Computed values

aluminum replacing hafnium paired with a vacancy of oxygen at the 180-degree domain wall on (010) in polar orthorhombic (Pca21) Hf0.5Zr0.5O2, with the tetragonal pattern reversed and the polar layers in register, which is locally Pbca, cations ordered in planes that alternate along c, charge +1, defect at (0, 0, 0) and (-0.25, -0.25, 0.25) of the non-polar parent's cell, 3-fold O site, one defect per 53 Å² of wall | r2SCAN+rVV10 (remark: not checked against measurements; uncorrected for its images' field, which can attract the wall) | binding energy between defect and domain wall, Eb > 0 for attraction 0.035 eV | magnitude of ΔE between the domains on either side of the wall 0.001 eV
Ti_Zr at the 180° domain wall on (010) in polar orthorhombic ZrO2 (space group Pca2_1), tetragonal mode in antiphase across the wall, in-register polar layers (Pbca-like), 0 charge state, defect position (0, 0, 0) in nonpolar parent cell units, one defect every 54 Å² of wall | r2SCAN on r2SCAN+rVV10 geometries (remark: not checked against measurements) | binding energy between defect and domain wall, Eb > 0 for attraction -0.005 eV | magnitude of ΔE between the domains on either side of the wall 0.000 eV
W_Hf at the 180° domain wall on (010) in polar orthorhombic HfO2 (space group Pca2_1), tetragonal mode in antiphase across the wall, in-register polar layers (Pbca-like), +2 charge state, defect position (0, 0, 0) in nonpolar parent cell units, one defect every 106 Å² of wall | LDA on r2SCAN+rVV10 geometries (remark: not checked against measurements; uncorrected for its images' field, which can attract the wall) | binding energy between defect and domain wall, Eb > 0 for attraction -0.008 eV | magnitude of ΔE between the domains on either side of the wall 0.001 eV
aluminum replacing hafnium paired with a vacancy of oxygen at the 180-degree domain wall on (010) in polar orthorhombic (Pca21) HfO2, wall: tetragonal pattern retained and polar layers in register, charge: +1, defect positions: (0, 0, 0) and (-0.25, -0.25, -0.25) in nonpolar parent cell, site: O (CN 3), wall area per complex: 53 Å² | HSE06 on r2SCAN+rVV10 geometries (remark: not checked against measurements; the defect partly reverses its neighbours; the wall slides freely from some places; uncorrected for its images' field, which can attract the wall) | binding energy between defect and domain wall, Eb > 0 for attraction 0.862 eV
Sr_Hf at the 180° domain wall on (010) in polar orthorhombic HfO2 (space group Pca2_1), tetragonal mode in antiphase across the wall, in-register polar layers (Pbca-like), -2 charge state, defect position (0, 0, 0) in nonpolar parent cell units, one defect every 53 Å² of wall | HSE06 on r2SCAN+rVV10 geometries (remark: not checked against measurements; uncorrected for its images' field, which can attract the wall) | binding energy between defect and domain wall, Eb > 0 for attraction 0.109 eV | magnitude of ΔE between the domains on either side of the wall 0.000 eV
Gd in place of Zr at the 180° domain wall on (100) in polar orthorhombic (Pca21) ZrO2, with the tetragonal pattern reversed and the polar layers in register, charge -1, defect at (0, 0, 0) of the non-polar parent's cell, one defect per 51 Å² of wall | HSE06 on r2SCAN+rVV10 geometries (remark: not checked against measurements; uncorrected for its images' field, which can attract the wall) | binding energy between defect and domain wall, Eb > 0 for attraction 0.170 eV | magnitude of ΔE between the domains on either side of the wall 0.000 eV
Cr substituting for Al at the 180° domain wall on (10-10) in wurtzite AlN, zigzag IDB* wall, defect charge q = 0, A_wall = 93 Å² per defect | r2SCAN+rVV10 (remark: not checked against measurements) | binding energy between defect and domain wall, Eb > 0 for attraction 0.236 eV | magnitude of ΔE between the domains on either side of the wall 0.000 eV
La_Hf at the 180° domain wall on (110) in polar orthorhombic Hf0.5Zr0.5O2 (space group Pca2_1), with the tetragonal pattern reversed and the polar layers in register, cations ordered in planes that alternate along c, charge -1, defect at (0, 0, 0) of the non-polar parent's cell, one defect per 74 Å² of wall | r2SCAN+rVV10 (remark: not checked against measurements; the wall slides freely from some places; the wall is held partway through a step, so it depends on the defects' spacing; uncorrected for its images' field, which can attract the wall) | binding energy between defect and domain wall, Eb > 0 for attraction 0.140 eV
V_Al–O_N complex at the 180° (10-10) domain wall in wurtzite AlN, zigzag IDB* with a defect of charge -2 per 93 Å² of wall, located at (0.333, 0.667, 0) and (0.333, 0.667, -0.5) in non-polar parent coordinates | HSE06 on r2SCAN+rVV10 geometries (remark: not checked against measurements; the defect partly reverses its neighbours; uncorrected for its images' field, which can attract the wall) | binding energy between defect and domain wall, Eb > 0 for attraction 0.139 eV | magnitude of ΔE between the domains on either side of the wall 0.848 eV
gadolinium replacing hafnium paired with a vacancy of oxygen at the 180-degree domain wall on (010) in polar orthorhombic (Pca21) Hf0.5Zr0.5O2, unchanged tetragonal pattern, no offset of the polar layers, alternating (001) cation layers, defect complex of charge +1 at (0, 0, 0) and (0.25, -0.25, 0.25) in the nonpolar parent's unit cell, 3-coordinated O site, one complex per 53 Å² of domain wall | PBEsol on r2SCAN+rVV10 geometries (remark: not checked against measurements; the wall slides freely from some places; the wall is held partway through a step, so it depends on the defects' spacing; uncorrected for its images' field, which can attract the wall) | binding energy between defect and domain wall, Eb > 0 for attraction 0.510 eV
vacancy of oxygen at the 180-degree domain wall on (100) in polar orthorhombic (Pca21) HfO2, defect of charge 0 at the 4-coordinated O site (0.25, 0.25, 0.25) in paraelectric parent coordinates, one per 51 Å² of wall, tetragonal pattern unreversed, polar layers unshifted | r2SCAN on r2SCAN+rVV10 geometries (remark: not checked against measurements; the fixed cell favours places midway through a step) | binding energy between defect and domain wall, Eb > 0 for attraction 0.036 eV
vacancy of oxygen at the 180-degree domain wall on (010) in polar orthorhombic (Pca21) Hf0.5Zr0.5O2, with the tetragonal pattern reversed and the polar layers in register, which is locally Pbca, cations ordered in planes that alternate along c, charge +1, defect at (0.25, 0.25, 0.25) of the non-polar parent's cell, 4-fold O site, one defect per 53 Å² of wall | r2SCAN on r2SCAN+rVV10 geometries (remark: not checked against measurements; uncorrected for its images' field, which can attract the wall) | binding energy between defect and domain wall, Eb > 0 for attraction -0.001 eV | magnitude of ΔE between the domains on either side of the wall 0.005 eV
N_O at the 180° domain wall on (010) in polar orthorhombic HfO2 (space group Pca2_1), with the tetragonal pattern reversed and the polar layers in register, which is locally Pbca, at +1% biaxial strain across the polar axis, charge -1, defect at (0.25, 0.75, 0.25) of the non-polar parent's cell, 3-fold O site, one defect per 53 Å² of wall | r2SCAN on r2SCAN+rVV10 geometries (remark: not checked against measurements; uncorrected for its images' field, which can attract the wall) | binding energy between defect and domain wall, Eb > 0 for attraction 0.071 eV | magnitude of ΔE between the domains on either side of the wall 0.000 eV
Fe in place of Li at the 180° domain wall on (11-20) in R3c LiNbO3, the Y wall, charge +2, defect at (0.25, 0.25, 0.25) of the non-polar parent's rhombohedral cell, one defect per 82 Å² of wall | PBEsol on r2SCAN+rVV10 geometries (remark: not checked against measurements; uncorrected for its images' field, which can attract the wall) | binding energy between defect and domain wall, Eb > 0 for attraction 0.035 eV | magnitude of ΔE between the domains on either side of the wall 0.001 eV
Y substituting for Ga at the 180° domain wall on (10-10) in wurtzite GaN, zigzag IDB* wall, defect charge q = 0, A_wall = 99 Å² per defect | r2SCAN on r2SCAN+rVV10 geometries (remark: not checked against measurements) | binding energy between defect and domain wall, Eb > 0 for attraction 0.140 eV | magnitude of ΔE between the domains on either side of the wall 0.000 eV
F in place of O at the 180° domain wall on (010) in polar orthorhombic (Pca21) Hf0.5Zr0.5O2, with the tetragonal pattern kept and the polar layers in register, cations ordered in planes that alternate along c, charge +1, defect at (0.25, 0.75, 0.25) of the non-polar parent's cell, 3-fold O site, one defect per 53 Å² of wall | LDA on r2SCAN+rVV10 geometries (remark: not checked against measurements; uncorrected for its images' field, which can attract the wall) | binding energy between defect and domain wall, Eb > 0 for attraction 0.007 eV | magnitude of ΔE between the domains on either side of the wall 0.012 eV